DFT results

Co₂N (space group #162) by MGGAC → electronic density of states near the Fermi level (within about 0.2 eV) 0.877 states/eV per atom
Sc₅Ag₄Li (space group #123) by GGA-PBEsol → volume per atom 20 Å3/atom
PtPdSi₂ (space group #11), +1.2% biaxial strain parallel to (010) by SCAN → computed band gap 0.0 eV
PtAuAg2 (space group R-3m) by r²SCAN → volume per atom 17 Å3/atom
La₂SiO₅ (space group #15), +3% (001) biaxial strain, out-of-plane dimension fixed by GGA-PBEsol (remark: without LO-TO splitting) → highest-frequency Γ mode without LO–TO splitting 874 cm-1
H₈TiN₂F₆ (space group #164), at 3 GPa by DD-r²SCANH → computed band gap 10.2 eV
Ni₂Fe₂Co₂Pd (space group #6), 46% unlike-species pairs, Pm ordering by HSEsol → computed band gap 0.0 eV
YAu₂GaAl (space group #129), +0.8% biaxial strain parallel to (001) by GGA-PBEsol → electronic density of states near the Fermi level (within about 0.2 eV) 0.476 states/eV per atom, average of the two in-plane principal stresses (tension taken as positive) 0.769 GPa